{"compound": "Ti3Nb2Cu5", "space_group": "P3m1", "method": "r2SCAN", "crystal density [g/cm³]": 7.266, "average nearest-neighbour interatomic distance [Å]": 2.642, "lattice constant a [Å]": 2.758, "c [Å]": 22.45, "⟨dNN⟩ (Nb site, 12-fold coordination) [Å]": 2.914}